{"formula": "RbTlRhF₆", "sg": "P312", "xc": "r2SCAN shifted to the HSE06 gap", "direct absorption coefficient at 589 nm [per μm]": 0.0093, "photovoltaic efficiency limit of a 0.5 μm film from direct optical transitions [%]": 7.1}
{"formula": "MgTi₃O₆", "sg": "R3̄", "xc": "r2SCAN+U shifted to the HSE06 gap", "direct absorption coefficient at 589 nm [per μm]": 46, "photovoltaic efficiency limit of a 0.5 μm film from direct optical transitions [%]": 26.9}
{"formula": "C₁₂H₁₄N₂O₂S₄", "sg": "P2₁/c", "xc": "r2SCAN+rVV10 shifted to the HSE06 gap", "direct absorption coefficient at 589 nm [per μm]": 11}
{"formula": "YbTcSi₂O₇", "sg": "C2", "xc": "r2SCAN shifted to the HSE06 gap", "direct absorption coefficient at 589 nm [per μm]": 0.56, "photovoltaic efficiency limit of a 0.5 μm film from direct optical transitions [%]": 17.8}
{"formula": "ZrSnS₃", "sg": "P2₁/m", "xc": "r2SCAN+rVV10 shifted to the HSE06 gap", "direct absorption coefficient at 589 nm [per μm]": 23}
{"formula": "ZrBrCl₂", "sg": "Amm2", "xc": "r2SCAN+rVV10 shifted to the HSE06 gap", "direct absorption coefficient at 589 nm [per μm]": 22}
{"formula": "PbAtBr₂", "sg": "C2/m", "xc": "r2SCAN shifted to the HSE06 gap + spin-orbit coupling", "direct absorption coefficient at 589 nm [per μm]": 5.7, "photovoltaic efficiency limit of a 0.5 μm film from direct optical transitions [%]": 26.4}
{"formula": "Sc₇BCl₁₂", "sg": "R3", "xc": "r2SCAN shifted to the HSE06 gap", "direct absorption coefficient at 589 nm [per μm]": 9.7}
{"formula": "LiPdCl4", "sg": "P21/c", "xc": "r2SCAN+rVV10 shifted to the HSE06 gap", "direct absorption coefficient at 589 nm [per μm]": 12}
{"formula": "Na2CaIrCl8", "sg": "P2/m", "xc": "r2SCAN+rVV10 shifted to the HSE06 gap", "direct absorption coefficient at 589 nm [per μm]": 10}
{"formula": "ZrB₁₂H₁₂", "sg": "C2/c", "xc": "r2SCAN shifted to the HSE06 gap", "direct absorption coefficient at 589 nm [per μm]": 9.0}
{"formula": "Pb₃Po₂I₂", "sg": "C2/m", "xc": "r2SCAN+rVV10 shifted to the HSE06 gap", "direct absorption coefficient at 589 nm [per μm]": 33, "photovoltaic efficiency limit of a 0.5 μm film from direct optical transitions [%]": 27.5}
{"formula": "Sr₁₂Zn₂Co₆O₂₅", "sg": "C2/m", "xc": "r2SCAN+U shifted to the HSE06 gap", "direct absorption coefficient at 589 nm [per μm]": 47}
{"formula": "CsVCl₁₄", "sg": "C2", "xc": "r2SCAN+rVV10 shifted to the HSE06 gap", "direct absorption coefficient at 589 nm [per μm]": 16}
{"formula": "AgCu₄F₇", "sg": "Imm2", "xc": "r2SCAN shifted to the HSE06 gap", "direct absorption coefficient at 589 nm [per μm]": 7.9}
{"formula": "Rb₂CeSnS₄", "sg": "P2/m", "xc": "r2SCAN+rVV10 shifted to the HSE06 gap", "direct absorption coefficient at 589 nm [per μm]": 4.5}
{"formula": "K2FeS2F", "sg": "P-3m1", "xc": "r2SCAN shifted to the HSE06 gap", "direct absorption coefficient at 589 nm [per μm]": 17}
{"formula": "Zr₂AtCl₅", "sg": "Amm2", "xc": "r2SCAN shifted to the HSE06 gap + spin-orbit coupling", "direct absorption coefficient at 589 nm [per μm]": 15}
{"formula": "CsMnAmSe₃", "sg": "Cmcm", "xc": "r2SCAN+rVV10 shifted to the HSE06 gap", "direct absorption coefficient at 589 nm [per μm]": 8.0}
{"formula": "AlTeS₃", "sg": "P2₁/c", "xc": "r2SCAN+rVV10 shifted to the HSE06 gap", "direct absorption coefficient at 589 nm [per μm]": 17}
{"formula": "CsAgInBr₆", "sg": "C2", "xc": "r2SCAN+rVV10 shifted to the HSE06 gap", "direct absorption coefficient at 589 nm [per μm]": 20}
{"formula": "Li2Sr2PuN4", "sg": "C2/m", "xc": "r2SCAN shifted to the HSE06 gap", "direct absorption coefficient at 589 nm [per μm]": 26}
{"formula": "SRO", "sg": "C2/m", "xc": "r2SCAN shifted to the HSE06 gap", "direct absorption coefficient at 589 nm [per μm]": 9.6}
{"formula": "KNiPaS₃", "sg": "Cmcm", "xc": "r2SCAN shifted to the HSE06 gap", "direct absorption coefficient at 589 nm [per μm]": 19}
{"formula": "CrP4O12", "sg": "P21", "xc": "r2SCAN+U shifted to the HSE06 gap", "direct absorption coefficient at 589 nm [per μm]": 13}
{"formula": "BaSmFe2O5", "sg": "P4/mmm", "xc": "r2SCAN+U shifted to the HSE06 gap", "remark": "4f levels left out", "direct absorption coefficient at 589 nm [per μm]": 28}
{"formula": "CaPuIrO₆", "sg": "P3̄1c", "xc": "r2SCAN shifted to the HSE06 gap", "direct absorption coefficient at 589 nm [per μm]": 19}
{"formula": "MgCrSiO₅", "sg": "C2/c", "xc": "r2SCAN+U shifted to the HSE06 gap", "direct absorption coefficient at 589 nm [per μm]": 5.9}
{"formula": "Ag₂ZrF₇", "sg": "C2/c", "xc": "r2SCAN shifted to the HSE06 gap", "direct absorption coefficient at 589 nm [per μm]": 7.0, "photovoltaic efficiency limit of a 0.5 μm film from direct optical transitions [%]": 19.4}